DFT results

crystal & system & method & remark & quadrupole coupling C_Q of ¹⁷O [MHz] \\
\hline
a-InGaZnO$_4$ (cooling rate 270 K/ps) & O atom (bonded to 1 In, 2 Ga and 1 Zn at 1.91 to 2.15 Å), pristine structure from quench run 6 & r2SCAN with semicore states & such values missed their lab check; a learned potential made the glass & -2.59 \\